Computed values

[GGA-PBEsol] AlPSSe3 (P1): hole mass (harmonic mean over directions) = 0.715 m_e, shear modulus (Hill average) = 14.21 GPa, Young's modulus (Hill average) = 35.06 GPa, Poisson's ratio (Hill average) = 0.234, longitudinal speed of sound in a polycrystal = 3.334 km/s